We ran rev-vdW-DF2 on SiH₃SiHSiH₃ on (CH₃)₃CN-precovered (2.4 nm⁻²) Si-terminated tetragonal MoSi₂(112) (cell cross-section 1.65 nm^2) (remark: this method missed its lab check on clean surfaces; the layer rearranges into a higher form than its reference, and a lower one may exist) and found that its formation energy (against SiH4(g) and H2(g)) is -0.47 eV.
We ran rev-vdW-DF2 on CH2OH adsorbed on Mo(110) precovered with 8.0 O per nm² (1.12 nm² cell) (remark: this method missed its lab check on clean surfaces) and found that its formation energy (against CH4(g), H2O(g) and H2(g)) is 0.74 eV and its change in adsorption energy from the clean surface (positive if weaker) is 0.27 eV.
We ran r²SCAN on N on O's site near the interface of Al2O3 on Al0.25Ga0.75N(0001) (4.7 Å into the amorphous Al2O3 from interface 1, the Ga face, (0001), of Al0.25Ga0.75N against Al2O3, at a site bonded to 3 Al, Fermi level at the VBM of Al0.25Ga0.75N, against N2 molecules and O2 molecules) (remark: one site in one model; includes a wider rearrangement of the stack; not checked against measurements) and found that its formation energy (charge +2) is 4.50 eV and its formation energy (charge +1) is 5.31 eV.
When CH₃CHOH adsorbed on (111)-oriented rhodium after prior adsorption of 1.9 C₅H₅ groups per nm² (cell cross-section 1.57 nm^2) is calculated with r2SCAN+rVV10//rev-vdW-DF2 (remark: the same calculation in rev-vdW-DF2 missed its lab check on clean surfaces; the slab's lower magnetic state isn't used), the formation energy (against CH4(g), H2O(g) and H2(g)) is 1.45 eV.
When Ru(dmbd)(CO)2 adsorbed on Al/Ru-terminated RuAl(110) (dmbd: 2,3-dimethylbutadiene) is calculated with optB88-vdW//rev-vdW-DF2 (remark: the same calculation in rev-vdW-DF2 missed its lab check), the formation energy (against Ru(s), CH4(g), H2O(g) and H2(g)) is 6.30 eV.
We ran rev-vdW-DF2 on atomic H adsorbed on Al/Cu-terminated θ-CuAl2(101) (remark: this method missed its lab check) and found that its formation energy (against H2(g)) is -0.25 eV.
We ran r²SCAN on oxygen at an interstitial site near the junction of monoclinic-phase HfO₂(001) and amorphous SiO₂ (0.3 Å into the monoclinic HfO2 from interface 2, bonded to 2 Si at charge +2, bonded to 2 Si at charge -2, Fermi level at the VBM of monoclinic HfO2, against O2 molecules) (remark: one site in one model; the defect moves or rebonds away from this site; not checked against measurements) and found that its formation energy (charge +2) is -0.15 eV, its formation energy (charge 0) is 0.79 eV, its formation energy (charge -1) is 2.59 eV and its formation energy (charge -2) is 4.08 eV.
We ran r2SCAN+rVV10//rev-vdW-DF2 on Ir(CH₂CHCH)(CO)₃(ads) on Ir(100) (remark: the same calculation in rev-vdW-DF2 missed its lab check) and found that its formation energy (against Ir(s), CH4(g), H2O(g) and H2(g)) is 5.34 eV.
When SiHI2 adsorbed on Si-terminated CoSi2(111) precovered with 2.7 Me-amd per nm² (1.49 nm² cell, Me-amd: N,N'-dimethylacetamidinate) is calculated with r2SCAN+rVV10//rev-vdW-DF2 (remark: the same calculation in rev-vdW-DF2 missed its lab check on clean surfaces; the layer rearranges into a higher form than its reference, and a lower one may exist; the layer has a lower arrangement that the search missed), the formation energy (against HI(g), SiH4(g) and H2(g)) is -2.42 eV.
We ran HISS on O_i near the a-HfO₂/a-In₃GaZn₂O₈ interface (5.1 Å inward from interface 1 in amorphous HfO₂, bonded to 2 Hf + 1 O at q = 0 and to 3 Hf at q = -2, Fermi level at a-In₃GaZn₂O₈ VBM, chemical potentials from O₂ molecules) (remark: one site in one model; not checked against measurements) and found that its formation energy (charge 0) is 0.65 eV and its formation energy (charge -2) is 3.85 eV.
When BH2 adsorbed on Ru(0001) precovered with 6.9 Cl per nm² (1.02 nm² cell) is calculated with optB88-vdW//rev-vdW-DF2 (remark: the same calculation in rev-vdW-DF2 missed its lab check on clean surfaces), the formation energy (against BH3(g) and H2(g)) is -1.41 eV and the change in adsorption energy from the clean surface (positive if weaker) is 0.69 eV.
We ran optB88-vdW//rev-vdW-DF2 on CH₂CH(CH₂)NH₂(ads) on NiAl(100) with Al termination (remark: the same calculation in rev-vdW-DF2 missed its lab check) and found that its formation energy (against CH4(g), NH3(g) and H2(g)) is 0.36 eV.
When a Si vacancy near the interface of Si4O5N2 on Si(001) (3.3 Å into the Si from interface 2, at a site bonded to 4 Si, Fermi level at the VBM of Si, against Si) is calculated with HISS (remark: one site in one model; includes a wider rearrangement of the stack; the carrier is trapped on other atoms nearby; its rebonding leaves an atom further out short of a bond; not converged with the cell's size; a broken-symmetry spin state; not checked against measurements), the formation energy (charge 0) is 3.15 eV.
We ran r2SCAN+rVV10//rev-vdW-DF2 on SiH₂CH₃ adsorbate on delta-Ni₂Si(100) indexed with b < a < c, Ni termination, precovered with CO at 5.7 nm⁻² (cell cross-section 1.05 nm^2) (remark: the same calculation in rev-vdW-DF2 missed its lab check on clean surfaces; the layer rearranges into a higher form than its reference, and a lower one may exist) and found that its formation energy (against CH4(g), SiH4(g) and H2(g)) is -1.12 eV and its change in adsorption energy from the clean surface (positive if weaker) is 0.93 eV.
When SiN(C(CH3)(NCH(CH3)2))(CH(CH3)2) adsorbed on Ni/Si-terminated NiSi(010) (axes b < a < c) is calculated with r2SCAN+rVV10//rev-vdW-DF2 (remark: the same calculation in rev-vdW-DF2 missed its lab check; the surface itself rearranges), the formation energy (against CH4(g), NH3(g), SiH4(g) and H2(g)) is 4.89 eV.
We ran HSE06 on O_i near the a-HfO₂/a-In₂O₃ interface (2.9 Å into the amorphous In2O3 from interface 2, bonded to 1 Hf + 2 In at charge +1, bonded to 4 In at charge -2, Fermi level at the VBM of amorphous In2O3, against O2 molecules) (remark: one site in one model; its depth differs with its charge; not checked against measurements) and found that its formation energy (charge -1) is 3.37 eV.
We ran rev-vdW-DF2 on atomic Ir on Si-terminated IrSi(011) (b < a < c setting) with 15.3 Si per nm² preadsorbed (cell cross-section 1.57 nm^2) (remark: this method missed its lab check on clean surfaces; the surface itself rearranges; an adsorbed state may be short-lived; the layer is metastable) and found that its formation energy (against Ir(s)) is -1.06 eV and its change in adsorption energy from the clean surface (positive if weaker) is -2.26 eV.
We ran RPBE//rev-vdW-DF2 on N(CH3)2 adsorbed on Al-terminated Ni2Al3(10-11) (remark: the same calculation in rev-vdW-DF2 missed its lab check) and found that its formation energy (against CH4(g), NH3(g) and H2(g)) is 1.29 eV.